Calculated properties

r²SCAN run on Mn0.5Fe0.5Sn2 (I4/mcm), randomly mixed alloy finished: average Mn–Mn nearest-neighbor distance = 2.76 angstrom, average Mn–Fe nearest-neighbor distance = 2.72 angstrom, average Mn–Sn nearest-neighbor distance = 2.86 angstrom, average Fe–Fe nearest-neighbor distance = 2.68 angstrom, average Fe–Sn nearest-neighbor distance = 2.83 angstrom